First-principles data

trimolybdenum silicide [Pm-3n], isolated 0.43 nm thick (100) slab, 3-layer slab, Mo/Si-terminated on both sides; r2SCAN meta-GGA (remark: magnetic here, unlike the bulk, perhaps spuriously); largest atomic magnetic moment 0.25 μB; lowest atomic magnetic moment (negative if opposed to the largest) -0.10 μB; net sum of the atomic magnetic moments (per 7-atom cell) 0.88 μB
GeNV<sub>3</sub> [Cmcm], at the r2SCAN equilibrium geometry, lattice constants ordered a < c < b; DFT (PBEsol) (remark: a lower, magnetic state may exist); ballistic conductance per area (across the (111) plane) 0.662 ×10¹⁵ S/m²
reactant complex (RC) for the ligand-exchange reaction VCl<sub>4</sub> + Al(CH<sub>3</sub>)<sub>3</sub> → V(CH<sub>3</sub>)Cl<sub>3</sub> + Al(CH<sub>3</sub>)<sub>2</sub>Cl in the gas phase, spin multiplicity 2; ωB97X-D3(BJ); V-Cl distance (bond that the reaction breaks) 2.16 Å; V-Cl Mayer bond order (bond that the reaction breaks) 1.04; Al-C distance (bond that the reaction breaks) 1.97 Å; Al-C Mayer bond order (bond that the reaction breaks) 1.03; V-C distance (bond that the reaction forms) 3.64 Å; V-C Mayer bond order (bond that the reaction forms) 0.03
monoclinic gallium(III) oxide, nickel-for-gallium substitution (NiGa), Ga site surrounded by 6 O atoms averaging 2.00 Å away, m<sub>tot</sub>(q = 0) = 1 μB, m<sub>tot</sub>(q = -1) = 2 μB; HISS (remark: a lower electronic state was found; the host also self-traps holes; such values missed their lab check); emission width at 0 K (hole capture at charge -1) 0.54 eV
low-density a-InGaZnO<sub>4</sub> (ρ = 5.53 g/cm³), O atom (bonded to 3 In and 1 Ga at 1.89 to 2.26 Å), defect-free, melt-quenched sample 3; r2SCAN with semicore states (remark: such values missed their lab check; a learned potential made the glass); quadrupole coupling C_Q of ¹⁷O 2.14 MHz
niobium arsenide [I4<sub>1</sub>md], isolated 2.36 nm thick (001) slab, thickness: 16 atomic layers, surfaces: nonequivalent, top termination: Nb, temperature: 300 K, current direction: less conductive in-plane <100>; r2SCAN meta-GGA (remark: not checked against measurements; magnetic here, unlike the bulk, perhaps spuriously); ballistic conductance per width (Fermi level shifted by -0.2 eV) 8.65 G₀/nm; ballistic conductance per width (Fermi level shifted by -0.1 eV) 7.07 G₀/nm; ballistic conductance per width (Fermi level shifted by +0.1 eV) 5.23 G₀/nm; ballistic conductance per width (Fermi level shifted by +0.2 eV) 5.01 G₀/nm
0.5 ML O(3-fold hollow)/Mo(110)-(2×1), C atom (in C5MoO5; bonded to O and Mo, and to Mo of the surface) of reacted Mo(CO)6 (split into C5MoO5 (on Mo and O) and CO (on Mo)), adsorbed at an areal density of 0.89/nm²; RPBE ΔSCF on r2SCAN+rVV10 geometries (remark: not checked against measurements; other products may be lower); core-level C 1s binding-energy shift (relative to C bonded to O and Mo in gaseous hexacarbonylmolybdenum, after adding the adsorbate-free surface's work function) -2.62 eV
Ni(iPr-dad) adsorbed on Ni(111), iPr-dad: 1,4-diisopropyl-1,4-diazabutadiene; r2SCAN+rVV10//rev-vdW-DF2 (remark: the same calculation in rev-vdW-DF2 missed its lab check); formation energy (against Ni(s), CH4(g), NH3(g) and H2(g)) 7.21 eV
dimerized Si<sub>0.5</sub>Ge<sub>0.5</sub>(100) (2×1) with one Cl at each end of every dimer, after O adsorption at an areal density of 19.6 atoms per nm², removal of one surface atom as GeCl(g), in-plane supercell area: 1.23 nm2; rev-vdW-DF2//r2SCAN+rVV10 (remark: not checked against measurements; a rebuilt layer, which a real surface needn't reach; an upper bound; one random arrangement of the alloy); removal energy (at the easiest site found, with any ligands taken from the surface) 5.06 eV
gaseous IrHCl⁺, triplet, cation of: chlorohydridoiridium; r2SCAN-D4//ωB97X-D3(BJ) (remark: the singlet is spin-contaminated, so the true gap is probably about twice this); electronic energy of the singlet relative to the triplet 0.20 eV
W2CoB2 [Immm], (111) top surface, current in that plane and perpendicular to [1-10], single crystal with fully diffuse surfaces; r2SCAN + a Boltzmann size-effect model (remark: not checked against measurements; its bulk resistivity comes from a calculation that missed its lab check); square-wire resistivity at 295 K (5 nm wide) 55.0 μΩ cm; square-wire resistivity at 295 K (10 nm wide) 38.8 μΩ cm; square-wire resistivity at 295 K (20 nm wide) 30.9 μΩ cm
amorphous indium gallium zinc oxide with an atomic ratio of In:Ga:Zn = 4:2:3, nearest metal to an H on metal at an O vacancy holding one H (charge -1; with two electrons trapped on metals); HSE06 on r2SCAN geometries (remark: such values missed their lab check, which had only other elements; a learned potential made the glass; most sites may ionize in a larger cell; some sites include a lasting rearrangement of the glass; most sites are probably less stable than at charge +1); size of the quadrupole coupling C_Q of ¹¹⁵In (mean over 5 sites where that is In) 216 MHz; size of the quadrupole coupling C_Q of ¹¹⁵In (lowest of 5 sites where that is In) 157 MHz; size of the quadrupole coupling C_Q of ¹¹⁵In (highest of 5 sites where that is In) 315 MHz; scatter (1σ) of the size of the quadrupole coupling C_Q of ¹¹⁵In (over 5 sites where that is In) 62 MHz